Simulation summary

At the DD-r2SCAN level, Ga on Al's site next to interstitial H in alpha-Al2O3 (R-3c) (net spin 1 μB at charge -2 and 0 μB at charge -3, in a metastable form at charge -3) (remark: the pair isn't bound at some charges; such values missed their lab check) shows a reorganisation energy λ for q = -2, starting at the q = -3 equilibrium geometry of 1.59 eV, a Huang–Rhys factor in charge state -2, starting from the geometry of charge state -3 of 23, an effective phonon energy ħΩ in charge state -2, along the -2/-3 configuration coordinate of 61 meV, a reorganisation energy λ for q = -3, starting at the q = -2 equilibrium geometry of 1.51 eV, a Huang–Rhys factor in charge state -3, starting from the geometry of charge state -2 of 23 and an effective phonon energy ħΩ in charge state -3, along the -2/-3 configuration coordinate of 58 meV.
According to HSE06, the Ti<sub>Si</sub>-Vac<sub>Si</sub> associate in 4H-SiC (hk configuration on Si sites, total magnetic moment 3 μ_B for q = -1 and 2 μ_B for q = -2) (remark: the same atoms are lower as another defect; the spin is unsure; such values missed their lab check) has a reorganisation energy λ for q = -1, starting at the q = -2 equilibrium geometry of 0.34 eV, a Huang–Rhys factor in charge state -1, starting from the geometry of charge state -2 of 5.8, an effective phonon energy ħΩ in charge state -1, along the -1/-2 configuration coordinate of 50 meV, a reorganisation energy λ for q = -2, starting at the q = -1 equilibrium geometry of 0.28 eV, a Huang–Rhys factor in charge state -2, starting from the geometry of charge state -1 of 4.8 and an effective phonon energy ħΩ in charge state -2, along the -1/-2 configuration coordinate of 48 meV.